DFT results

Compound	System	Method	Remark	Quadrupole coupling C_Q of ²H [MHz]	Field-gradient asymmetry η
amorphous In-Ga-Zn-O (In:Ga:Zn = 2:3:1)	H atom (of a hydroxyl; nearest O at 1.017 and 1.59 Å; its O has Zn at 2.02 Å (which has 4 O), In at 2.19 Å (6 O), In at 2.25 Å (6 O)) at interstitial H (charge +1; as a hydroxyl; nearest metals Ga at 2.5 Å, In at 2.6 Å, Zn at 2.7 Å, In at 2.8 Å and Ga at 2.8 Å)	HSE06 on r2SCAN geometries	such values missed their lab check, which had only other elements; a learned potential made the glass	0.155	0.06